Calculated properties

[GW (G0W0@r²SCAN)] TiO2 in I4/mmm: computed energy gap = 5.83 eV [experiment: TiO2 (phase not stated): band gap 3.0 eV (bulk)]
[BEEF-vdW] Hf3ZrTi2Au3Cu3 in Cmm2: cell volume per atom = 17.8 A^3/atom